Computed values

PET-OMat-S (machine-learned potential) gives a neutral Hf vacancy in cubic NaAg3HfS4 (sodium silver hafnium sulfide) [P-43m] (36 atoms per supercell, pure elements as reference) a formation enthalpy of 7.65 eV.
r²SCAN predicts that a neutral Ru self-interstitial in tetragonal CsRu2As2 (cesium ruthenium arsenide) [I4/mmm] (25 atoms per supercell, pure elements as reference) has a formation enthalpy of 3.14 eV.
PBEsol gives a neutral Ge self-interstitial in orthorhombic Sc7Ge2Te2 [Imm2] (33 atoms per supercell, pure elements as reference) a formation enthalpy of -0.15 eV.
SevenNet-0 (machine-learned potential) predicts that a neutral Ti vacancy (next to 12 Fe, 1 Pt and 3 Ti) in trigonal Ti-Fe-Pt compound Ti3Fe8Pt [P3m1] (36 atoms per supercell, pure elements as reference) has a formation enthalpy of 2.93 eV.
HSE06 gives a neutral Zn vacancy (site 1 of 4) in trigonal ordered Hf0.25Zr0.75Zn2 [P3m1] (36 atoms per supercell, pure elements as reference) (remark: doubtful: it includes the strain energy of another functional's geometry) a formation enthalpy of 2.00 eV.
PBEsol predicts that a neutral Zn vacancy (next to 3 S and 1 Se) in rhombohedral ordered ZnS0.4Se0.2Te0.4 [R3m] (40 atoms per supercell, pure elements as reference) has a formation enthalpy of 2.85 eV.
MACE-MPA-0 (machine-learned potential) predicts that a neutral O vacancy in Mg2HfO4 [I41/amd] (28-atom cell, from the pure elements) has a formation enthalpy of 6.94 eV.
HSE06+D3(BJ) predicts that a neutral Te-on-S antisite defect in monoclinic Hf3S2Se2Te2 [C2] (27 atoms per supercell, pure elements as reference) (remark: doubtful: it includes the strain energy of another functional's geometry) has a formation enthalpy of 1.26 eV.
r2SCAN+rVV10 gives a neutral Ti-on-Zr antisite (site 1 of 2) in Zr2TiRuN4 [P21/m] (32-atom cell, from the pure elements) (remark: doubtful: it includes the strain energy of another functional's geometry) a formation enthalpy of 0.11 eV.
PBEsol predicts that a neutral Pt-on-La antisite defect in tetragonal La2Pt3NiSi4 (lanthanum platinum nickel silicide) [P-4m2] (30 atoms per supercell, pure elements as reference) has a formation enthalpy of 3.79 eV.
r²SCAN gives a neutral Sn vacancy in V6AlSn [Pm-3] (32-atom cell, from the pure elements) a formation enthalpy of 3.75 eV.
MACE-MPA-0 (machine-learned potential) predicts that a neutral O interstitial in Pt5Ag3 [Cm] (32-atom cell, Pt-rich) has a formation enthalpy of 0.81 eV.
PBEsol predicts that a neutral Al vacancy (site 3 of 3) in orthorhombic Ti-Ag-Al compound Ti2AgAl3 [Amm2] (36 atoms per supercell, pure elements as reference) has a formation enthalpy of 2.55 eV.
HSE06 predicts that a neutral C self-interstitial in rhombohedral Sc8CS4 [R-3m] (26 atoms per supercell, pure elements as reference) (remark: doubtful: it includes the strain energy of another functional's geometry) has a formation enthalpy of -2.15 eV.
PET-MAD-S 1.6 (machine-learned potential) gives a neutral Se-on-Cd antisite (site 3 of 3) in Cd5S4Se [R-3m] (30-atom cell, from the pure elements) a formation enthalpy of 2.43 eV.
r2SCAN+rVV10 gives a neutral Fe-on-Ru antisite defect in orthorhombic V-Ru-Fe-Pt compound VRuFePt [Pmmm] (32 atoms per supercell, pure elements as reference) (remark: doubtful: it includes the strain energy of another functional's geometry) a formation enthalpy of -0.01 eV.
WC gives a neutral Li interstitial defect in trigonal Ge2Si [P-3m1] (germanium-rich, 24 atoms/cell) (remark: doubtful: it includes the strain energy of another functional's geometry) a formation enthalpy of 0.16 eV.
r²SCAN gives a neutral As vacancy in tetragonal SrScAs (strontium scandium arsenide) [P4/nmm] (48 atoms per supercell, pure elements as reference) a formation enthalpy of 4.19 eV.
PET-OMAD-S (machine-learned potential) predicts that a neutral Rh vacancy (site 1 of 3) in Ti4Rh5Cu [P4/mmm] (40-atom cell, from the pure elements) has a formation enthalpy of 2.40 eV.
HSE06 gives a neutral Li vacancy in LiH2AsOF6 [Imma] (44-atom cell, from the pure elements) (remark: doubtful: it includes the strain energy of another functional's geometry) a formation enthalpy of 7.41 eV.
r²SCAN gives a neutral P vacancy (next to 3 Al and 1 Ga) in GaAl2P3 [P63mc] (36-atom cell, from the pure elements) a formation enthalpy of 4.58 eV.
MACE-MPA-0 (machine-learned potential) gives a neutral Sn vacancy in trigonal HfSnS2Te2 [P-3m1] (24 atoms per supercell, pure elements as reference) (remark: doubtful: it includes the strain energy of another functional's geometry) a formation enthalpy of 2.77 eV.
PBEsol predicts that a neutral B interstitial defect in orthorhombic YCuSi (yttrium copper silicide) [Pmmm] (24 atoms per supercell, pure elements as reference) has a formation enthalpy of 1.04 eV.
HSE06 gives a neutral Sc vacancy in tetragonal ScNbGe (scandium niobium germanide) [I4/mmm] (30 atoms per supercell, pure elements as reference) (remark: doubtful: it includes the strain energy of another functional's geometry) a formation enthalpy of 3.55 eV.
r²SCAN predicts that a neutral La vacancy in monoclinic LaZnHfAs3 (lanthanum zinc hafnium arsenide) [P21/m] (24 atoms per supercell, pure elements as reference) has a formation enthalpy of 5.77 eV.
MACE-MPA-0 (machine-learned potential) gives a neutral O interstitial in Zr2ZnGa3 [R-3m] (24-atom cell, from the pure elements) a formation enthalpy of -1.95 eV.
SevenNet-0 (machine-learned potential) gives a neutral Pd vacancy in V2Pd [Fd-3m] (24-atom cell, V-rich) a formation enthalpy of 2.29 eV.
r²SCAN gives a neutral Si vacancy in CeMo2CSi2 [P4/mmm] (24-atom cell, from the pure elements) a formation enthalpy of 2.32 eV.
r²SCAN predicts that a neutral Sn vacancy in tetragonal Zn2SnSe4 (zinc tin selenide) [I-42m] (35 atoms per supercell, pure elements as reference) has a formation enthalpy of 2.76 eV.
optB88-vdW predicts that a neutral Pt vacancy (site 2 of 3) in tetragonal Ca2Pt4CuGe3 (calcium platinum copper germanide) [P-4m2] (30 atoms per supercell, pure elements as reference) (remark: doubtful: it includes the strain energy of another functional's geometry) has a formation enthalpy of 0.58 eV.
PET-OMat-S (machine-learned potential) gives a neutral Pd vacancy (site 1 of 4) in tetragonal Mn-Pd-Al compound Mn2Pd9Al [P4/mmm] (48 atoms per supercell, pure elements as reference) a formation enthalpy of 1.06 eV.
r²SCAN predicts that a neutral Cl vacancy in cubic Fr2SiCl6 [Fm-3m] (36 atoms per supercell, pure elements as reference) has a formation enthalpy of 2.93 eV.